Computed values

Task: estimate the r²SCAN result for the (110) surface of Co₃Ti₂Y in P4/mmm (thickness t = 4.2 Å).
Answer: mean distance to the nearest neighbour 2.357 Å, distance between the film's outermost nuclei 2.640 Å and shortest distance between two atoms 2.219 Å

Q: What does r²SCAN give for the (100) surface of BaAg2Bi2 in P4/nmm (4.9 Å film)?
A: The mean distance to the nearest neighbour is 2.924 Å, the distance between the film's outermost nuclei is 3.358 Å and the shortest distance between two atoms is 2.798 Å.